First-principles data

| compound | symmetry | theory | remark | magnetization M [μB per atom] |
|---|---|---|---|---|
| orthorhombic SrMnGa₂O₆ | Pnma | r2SCAN+U | the magnetic order is undecided | 0.30 |
| tetragonal CsN₃ | - | r2SCAN+rVV10 | - | 0.00 |
| NaCuNi3O8 | P21/m | r2SCAN+U | - | 0.00 |
| monoclinic KBa₅Hf₄OsTcO₁₈ | P2/m | r2SCAN meta-GGA | - | 0.00 |
| tetragonal Pt₂MnAl | I4/mmm | r2SCAN meta-GGA | the magnetic order is undecided | 0.00 |
| hexagonal Re₃C | P6₃/mmc | r2SCAN meta-GGA | - | 0.00 |
| Hg2ZnO3 | Cc | r2SCAN+rVV10 | - | 0.00 |
| trigonal Ta₂Zn₄N | P3 | DFT (PBEsol) | - | 0.00 |
| Li3Te2 | C2/m | r2SCAN meta-GGA | - | 0.00 |
| tetragonal HfFe₂Pt₅ | P4/mmm | r2SCAN meta-GGA | the magnetic order is undecided | 0.93 |
| double perovskite Cs2AgInBr6 | Fm-3m | HSEsol | - | 0.00 |
| orthorhombic LaCo₂As₃ | Amm2 | r2SCAN+rVV10 | - | 0.00 |
| tetragonal TaCo₃ | I4/mmm | r2SCAN meta-GGA | - | 0.65 |
| trigonal FePd₂Al₃ | P3̄m1 | DFT-LDA | - | 0.00 |
| orthorhombic HfSn₂O₆ | Pmn2₁ | r2SCAN+rVV10 | - | 0.00 |
| orthorhombic YMgIr₂Zn₂ | Imm2 | r2SCAN meta-GGA | - | 0.00 |
| Mg2MnH7 | P42nm | r2SCAN meta-GGA | - | 0.00 |
| monoclinic LiCuMgCrO₄ | P2/m | r2SCAN+U | the magnetic order is undecided | 0.08 |
| SrTiNb2N5 | Pm | r2SCAN meta-GGA | the magnetic order is undecided | 0.06 |
| rhombohedral Tb₂OI₂ | R3̄m | rev-vdW-DF2 | 4f moments left out | 0.00 |
| monoclinic NaCa₆Ni₃O₁₂ | C2 | r2SCAN+U | - | 0.05 |
| orthorhombic Ca₅CAs₂ | Pbam | r2SCAN meta-GGA | - | 0.00 |
| tetragonal Ni₂Pd₃ | P4/nmm | r2SCAN meta-GGA | - | 0.49 |
| Ge2SeS | Pnma | rev-vdW-DF2 | - | 0.00 |